{"compound": "Sc2Mg2Ag2AuTl", "space_group": "P-4m2", "method": "DFT (r2SCAN)", "optical reflectivity R at 450 nm [%]": 44, "optical reflectivity R at 550 nm [%]": 40, "optical reflectivity R at 633 nm [%]": 51, "optical reflectivity R at 650 nm [%]": 53}
{"compound": "Nb₆RuZn", "space_group": "I4/mmm, No. 139", "method": "DFT (r2SCAN)", "optical reflectivity R at 450 nm [%]": 57, "optical reflectivity R at 550 nm [%]": 64, "optical reflectivity R at 633 nm [%]": 64, "optical reflectivity R at 650 nm [%]": 64}
{"compound": "NbPtSe₄", "space_group": "Cm, No. 8", "method": "r2SCAN+rVV10", "optical reflectivity R at 450 nm [%]": 40, "optical reflectivity R at 550 nm [%]": 36, "optical reflectivity R at 633 nm [%]": 38, "optical reflectivity R at 650 nm [%]": 37}
{"compound": "V₄Mn₅Al", "space_group": "P4/mmm, No. 123", "method": "DFT (r2SCAN)", "optical reflectivity R at 450 nm [%]": 47, "optical reflectivity R at 550 nm [%]": 47, "optical reflectivity R at 633 nm [%]": 48, "optical reflectivity R at 650 nm [%]": 49}